DFT results

| Crystal | Case | Theory | Remark | Proportion of the band due to the named motion [%] |
|---|---|---|---|---|
| α-cristobalite SiO<sub>2</sub>(101) surface with 4.9 NH<sub>2</sub>/nm² | band of the Hf-N stretch of N bonded to two C and Hf (mixed with the rock of NH2 bonded to Hf and Si; the lower in wavenumber of 2 such; one mode per cell) at the reacting site after the step N-H* + Hf(NEtMe)4 → N-Hf(NEtMe)3* + HNEtMe, simulation cell of 1.6 nm² | r²SCAN+rVV10 | one of several forms of this termination; the product may have lower forms; less sure, as it couples to atoms that were held | 22 |
| (0001) surface of β-Si<sub>3</sub>N<sub>4</sub> bearing 6.0 NH<sub>2</sub> and 6.0 NH per square nanometer | band of the antisymmetric Mo-F stretch of F bonded to Mo (mixed with the motion of the slab's own bonds; 2 modes per cell) at the reacting site after the step N-H* + MoF6 → N-MoF5* + HF, simulation cell of 1.5 nm² | r²SCAN+rVV10 | other bonds also changed, which the equation doesn't show; the product may have lower forms; less sure, as it couples to atoms that were held | 40 |
| hydroxylated (0001) surface of α-Al<sub>2</sub>O<sub>3</sub> at a bridging OH coverage of 15.3 nm⁻² | band of the Al-O stretch of OH bonded to two Al (the higher in wavenumber of 2 such; one mode per cell) at the reacting site after the step O-SiMe3* + TiCl4 → O-TiCl3* + SiMe3Cl (earlier: SiMe3(NMe2) binds at O-H and loses NMe2 as HNMe2), simulation cell of 1.4 nm² | r²SCAN+rVV10 | the product may have lower forms; less sure, as it couples to atoms that were held | 73 |